[PBEsol] zinc-blende AlAs (space group F-43m): incompressibility = 72 GPa [observed: bulk modulus = 77 GPa (zincblende)]
[revPBE] barium bismuth tantalum oxide (Ba2BiTaO6) (space group Pm), neutral H_i, 30-atom supercell, referenced to the pure elements (remark: doubtful: it includes the strain energy of another functional's geometry): formation energy = 1.54 eV
[LDA] ordered In0.4Ga0.6P (space group R3m): calculated largest gap near E_F = 0.624 eV, calculated E_gap (HOMO-LUMO) = 0.624 eV [observed: In0.4Ga0.6P (alloy, F-43m): optical gap = 1.85 eV (continuous film 3-3.5 nm thick on GaP(111), made by In ion implantation and annealing, optical absorption edge extrapolation)]
[WC] Au (space group Im-3m), (110) surface, 11.5 Å film (remark: doubtful: it includes the strain energy of another functional's geometry): surface energy σ = 1.02 J m⁻² [observed: Au (Fm-3m): mean surface energy = 1.39 J/m² (at melting point)]
[r²SCAN] chalcopyrite silver thiogallate (110), film thickness 6.1 Å: surface energy σ = 0.47 J m⁻²
[PW91] CaSb2 (space group P21/m): density of states within about 0.4 eV of the Fermi energy = 0.282 states/eV per atom
[PBE] rubidium hexafluorostannate (Rb2SnF6) (space group P-3m1), (10-10) slab, film thickness 21.4 Å: electron affinity (EA) = 2.13 eV
[WC] LuSiGeNbO8 (space group I-4m2): calculated bandgap = 2.73 eV
[LDA] MgCdSn2O6 (space group R3): ΔE_f = -2.12 eV atom⁻¹
[PBE+D3(BJ)] NbSnSe2S2 (space group P2/m): calculated bandgap = 0.00 eV
[PBEsol] theta-aluminum oxide, N_O (site 2 of 3), x_N = 5.56%: unit-cell edge length a = 11.92 Å, b-axis lattice constant = 2.933 Å, c = 5.609 Å, doped-site bond distance d_avg, averaged over the 3 nearest neighbours = 1.850 Å, lattice volume change on a per-atom basis = 0.907 %
[PET-MAD-S 1.6+D3(BJ) (machine-learned potential)] Cs2TiBrI4Cl (space group Cm): highest phonon frequency at q = 0 for the cell used in the calculation = 328.2 cm-1, ΔE_mix vs. I4mm Cs2TiBrI5 and I4mm Cs2TiBrCl5 = 4.884 meV per atom
[PBEsol] reidite (ZrSiO4) (space group I41/a), Hf substituting for Zr, 1 in 4 (remark: doubtful): substitution energy = -0.36 eV
[r²SCAN] CdZn5S3O3 (space group P3m1): Debye temperature from elastic constants = 315.0 K
[HSE06] ordered AlTe0.5Se0.5 (space group R3m), 2D slab, thickness 1 layer: calculated minimum vertical band gap = 2.755 eV
[LDA] ordered GeS0.5Te0.5 (space group Cm): calculated bandgap = 0.43 eV
[LDA+SOC] TiSi, (010) film, about 8 Å thick, with Zr for the outermost Ti: work function Φ = 3.60 eV
[PBEsol] SnSi3 (space group R3m), P substituting for Si (next to 3 Si and 1 Sn), 1 in 21: unit-cell edge length a = 4.041 Å, c = 19.75 Å, doped-site bond distance d_avg, averaged over the 4 nearest neighbours = 2.477 Å, lattice volume change on a per-atom basis = -0.280 %
[LDA+U] TaVNb2O10 (space group Cm) (remark: doubtful: it includes the strain energy of another functional's geometry): ΔE_mix vs. C2/m TaNbO5 and C2/m VNbO5 = 12.81 meV per atom
[LDA] iron cobalt nickel boride (FeCoNi2B4) (space group Pm), Al_Fe, on 1 of 4 sublattice sites: density of states within about 0.4 eV of the Fermi energy = 0.422 states/eV per atom
[PBE] Sc4O3Se3 (space group R32): orientationally averaged effective hole mass (harmonic average) = 0.472 m0, G_VRH = 39.42 GPa, modulus of elasticity (Hill average) = 104.8 GPa, C11 = 161.2 GPa, C12 = 90.35 GPa, C13 = 68.66 GPa
[PBEsol] hafnium tantalum aluminum carbide (HfTaAlC) (space group P-3m1): density of states within about 0.4 eV of the Fermi energy = 0.326 states/eV per atom
[PBE] MgGeNSb (space group P3m1), neutral V_Ge, 36-atom supercell, referenced to the pure elements (remark: doubtful: it includes the strain energy of another functional's geometry): formation energy = 1.04 eV
[PBEsol] indium copper gallium oxide (InCuGa2O4) (space group P-6m2), Al_Ga, on 1 of 8 sublattice sites: unit-cell edge length a = 2.972 Å, c = 12.23 Å, doped-site bond distance d_avg, averaged over the 6 nearest neighbours = 1.938 Å, lattice volume change on a per-atom basis = -1.014 %